Computed values

compound; system; method; remark; result
GaN in the flat-layer P6_3/mmc-type hexagonal structure (planarity imposed), with Mg on 16.7% and Hf on 16.7% of cation sites; stress-free, one quasi-random Ga32Mg8Hf8N48 cell; DFT (LDA); not checked against measurements; "lattice constant a 3.404 Å; lattice constant c 4.531 Å"
reaction SiBr2(g) + e⁻ → SiBr(g) + Br⁻(g); -; CCSD(T)//ωB97X-D3(BJ); not checked against measurements; thermochemical threshold energy at 0 K 0.36 eV
product complex of the gas-phase reaction Hf(N(CH3)2)3Cp + Si(NH2)4 → Hf(NHSi(NH2)3)(N(CH3)2)2Cp + HN(CH3)2; "singlet; second reactant: a molecular model of an amino group; surface modeled: silicon nitride"; PBE0-D3(BJ)//ωB97X-D3(BJ); not checked against measurements; enthalpy at 298 K relative to the separated reactants -54.6 kJ/mol
ZB GaAs; Mg_Ga, charge -1, no free-carrier scattering, 1e20 defects/cm³; HSE06 (partly with r2SCAN force constants) + T-matrix and Boltzmann transport; the same calculation in r2SCAN missed its lab check on dopants that give free carriers; lattice thermal conductivity at 300 K (with only the defect's mass change) 40.0 W/(m K)